Compound  Symmetry  System  Functional  Remark  Result
gaseous IrBr4  -  name: iridium tetrabromide  ωB97M-V//ωB97X-D3(BJ)  a ground state's spin is unsure  electronic energy of the S = 3/2 state relative to the S = 1/2 state 0.10 eV
polar orthorhombic (Pca21) Hf0.5Zr0.5O2  -  (001) film at -2% biaxial strain, one quasi-random Hf16Zr16O64 cell, single domain, axis 1 the long one and 3 along the polarization as counted from fluorite  DFT (LDA)  not checked against measurements  C11 479 GPa; C22 414 GPa; C33 425 GPa; C23 158 GPa; C13 158 GPa; C12 218 GPa
the gas-phase reaction [ZnMe(OEt)]2 → 2 ZnMe(OEt)  -  -  a collision-limit estimate on ωB97M(2)//PBE0-D3(BJ)  not checked against measurements  upper-limit estimate of log10(k∞ / s⁻¹) at T = 200 °C 2.1; upper-limit estimate of log10(k∞ / s⁻¹) at T = 300 °C 5.1; upper-limit estimate of log10(k∞ / s⁻¹) at T = 400 °C 7.2
N2H4 adsorbed on Rh(111)  -  -  optB88-vdW//rev-vdW-DF2  the same calculation in rev-vdW-DF2 missed its lab check  Ead (negative = bound) -1.52 eV; energy of formation from NH3(g) and H2(g) 0.36 eV
a-GaZnO (Ga:Zn = 5:1)  -  O atom (neighbours Ga at 1.87 Å (which has 3 O), Ga at 1.88 Å (5 O), Ga at 1.95 Å (5 O); 2.82 Å from the defect) at an O vacancy holding one H (charge 0; as H on metal; the missing O was bonded to 3 Ga; nearest metals Ga at 1.7 Å, Ga at 1.8 Å, Ga at 2.0 Å, Ga at 3.2 Å and Ga at 3.5 Å)  HSE06 on r2SCAN geometries  a learned potential made the glass; this form is never the stable one in HSE06  s-channel spin population in the atom's projector augmented-wave sphere 0.009 electrons; α minus β p-electron population in the atom's PAW sphere 0.036 electrons
fluorine-terminated m-HfO2(-111) with a F surface density of 18.3 nm⁻²  -  reaction Hf(NMe2)2* + 2 F* → Hf vacancy + HfF2(NMe2)2(g) at a top Hf atom (originally bonded to already come out onto the surface, 6.3 Å from its site, and has 6 F), rebuilt surface, 1.31 nm² simulation cell  RPBE//r2SCAN+rVV10  not checked against measurements; the surface has many rebuilt forms, and lower ones may exist; the surface is metastable, as it has a lower form  energy required for desorption of the etch product 0.56 eV
Pt  Fm-3m, #225  unsupported (110) film with a thickness of 3.05 nm, made, 22 monolayers, 300 K, transport along [001]  RPBE on rescaled PBEsol geometries  not checked against measurements  Sharvin conductance per unit width 63.8 G₀/nm; ballistic electrical conductance divided by cross-section area 1.59 ×10¹⁵ S/m²; conductance per unit cross section relative to bulk in the ballistic limit 0.773; σ/σ_bulk in the constant relaxation time approximation with τ = τ_bulk 0.576
CO on the monoclinic HfO2(-111) facet, hydroxylated with 2.3 terminal and 2.3 bridging OH per nm² and carrying 2.3 H2O per nm²  -  molecular adsorption, coverage 0.76 nm⁻²  RPBE-D3//r2SCAN+rVV10  not checked against measurements  energy of adsorption, negative when adsorption is favorable -0.32 eV
gaseous trisilane (Si3H8)  -  Si atom (bonded to 2 H and 2 Si), isolated molecule  RPBE ΔSCF on r2SCAN+rVV10 geometries  -  Si 2p3/2 core-electron binding energy (CEBE) relative to vacuum after calibration to a single measured line 106.17 eV; Si 2p3/2 BE shift from Si with 4 bonded H neighbors in SiH4 vapor -0.93 eV
alpha-quartz SiO2  P3221, #154  selenium replacing oxygen, charge +1, spin 1/2, about C1 symmetry, nucleus: Se with 2 Si at 2.28 to 2.30 Å, part of the defect and with the most spin  r2SCAN on HSE06 geometries  the isotropic part lacks core polarization; in a test radical the isotropic part was over 25% off the all-electron value  isotropic part of the ⁷⁷Se hyperfine interaction 15.5 MHz; uniaxial hyperfine parameter (A∥ − A_iso)/2 of selenium-77 419 MHz
dissociation of InCl3(CO)⁺ into InCl3 and CO⁺ in the gas phase  -  -  ωB97M-V//ωB97X-D3(BJ)  not checked against measurements  energy change on dissociation at 0 K 3.92 eV
an interstitial O2 molecule in amorphous In-Zn oxide (In:Zn = 1:1)  -  Fermi level at the conduction band minimum, against O2 gas  HISS  a learned potential made the glass; not checked against measurements, and a related check on crystals missed; without dispersion  standard deviation of the defect formation energy over void-adjacent sites (q = 0) 0.73 eV; standard deviation of the defect formation energy over void-adjacent sites (q = -1) 0.29 eV; standard deviation of the defect formation energy over void-adjacent sites (q = -2) 0.20 eV
GaN  -  arsenic replacing nitrogen, most stable configuration of each charge state  DFT-HSE06  not checked against measurements  relaxation volume in charge state 0 17.3 Å3; dE_f/dε for biaxial strain in the (001) plane, tension positive, q = 0 -317 meV/%; strain derivative of the defect formation energy under uniaxial tension along [100], charge state 0 -108 meV/%
gaseous RhOF⁺  -  doublet, cation of: fluorooxorhodium  ωB97X-D3(BJ)  -  ZPE correction 0.126 eV
COOH* → CO2* + H* on the N-terminated ε-TaN(10-11) surface  -  -  r2SCAN+rVV10//rev-vdW-DF2  the same calculation in rev-vdW-DF2 missed its lab check  Ea from the adsorbed reactant 0.33 eV
Y/Nb co-substituted Pca2₁ ZrO2 (Y on 6.25% of cation sites, Nb on 6.25% of cation sites)  -  film orientation (001), biaxial strain +2%, alloy model: one Zr28Y2Nb2O64 SQS, domain state: single, tensor axes: 1 = long axis, 3 = P direction from the fluorite reference  DFT-PBEsol  not checked against measurements  piezoelectric modulus e33 -2.31 C/m2; piezoelectric modulus e31 -3.25 C/m2; piezoelectric modulus e32 -2.28 C/m2; piezoelectric modulus e15 -0.61 C/m2; piezoelectric modulus e24 0.64 C/m2
isolated neutral Sr–Cd atom pair  -  lowest electronic state found, interaction energy divided by the bare nuclear Coulomb repulsion  scalar-relativistic r2SCAN  not checked against measurements  Coulomb screening function at an internuclear distance of 3.5 Å -1.25e-05
Co  P63/mmc, #194  -  DFT-PBEsol  not checked against measurements  bulk Sharvin conductance per unit area in the [1-100] direction at 300 K 1.09 ×10¹⁵ S/m²
a-InGaO (In:Ga = 1:1)  -  O atom (neighbours Ga at 1.83 Å (which has 4 O), In at 2.15 Å (6 O), In at 2.17 Å (6 O)), quenched sample no. 3, free of defects, convolved with a 1 eV broadening function, energies calibrated on the observed peak of ZnO  LAK with a full core hole on r2SCAN geometries  not checked against measurements; a learned potential made the glass  height of the only peak in the O K-edge absorption cross-section 1.15 Mb
an O vacancy in amorphous InGaZnO4  -  168-atom sample no. 8  DFT-HSE06  a learned potential made the glass; not checked against measurements; corrected for the glass's own relaxation; a lower path may be missing  activation energy for long-range migration out of the deepest trap site, charge +2 1.52 eV
beta-Si3N4  P63/m  Pb on Si's site, net spin 1 μB at charge -1 and 0 μB at charge -2  HISS + one-dimensional multiphonon theory with HSE06 coupling  one charge is never the lowest (negative U); it has rearranged away from the named sites; one vibration describes it poorly; from an extrapolated curve; other routes probably dominate; such values missed their lab check badly, and real capture can be far faster  direct multiphonon hole capture cross-section at 300 K, charge state -2 9.3e-23 cm²
a-In–Ga–Zn–O with cation ratio In:Ga:Zn = 4:1:1  -  Zn atom (bonded to 5 O; to 4 O without the defect; 2.64 Å from the defect) at interstitial H (charge -1; as a hydroxyl; nearest metals In at 2.5 Å, Zn at 2.6 Å, In at 2.7 Å, In at 2.7 Å and In at 3.0 Å)  HSE06 on r2SCAN geometries  such values missed their lab check; a learned potential made the glass; it may ionize in a larger cell; metals trap two of the electrons, and in HSE06 such forms are almost never as stable as charge +1  ⁶⁷Zn NQCC (C_Q) -24.6 MHz
conversion of adsorbed Al(CH3)3F and adsorbed TiF3 into adsorbed Al(CH3)2F and adsorbed Ti(CH3)F3 on Al-terminated Al3Ti(110)  -  -  rev-vdW-DF2  this method missed its lab check  reaction barrier referenced to the separately adsorbed reactants 0.13 eV
SiHCl3 adsorbed on Mo(110), with half a layer of O in threefold hollows (2×1)  -  coverage 0.89 per nm², intact  r2SCAN+rVV10  at best metastable, as a reacted form is lower in r2SCAN+rVV10  shortest non-bonded adsorbate Cl to surface Mo distance 3.36 Å; largest Si-Cl bond length change upon adsorption 0.018 Å; largest Si-H bond length change upon adsorption -0.004 Å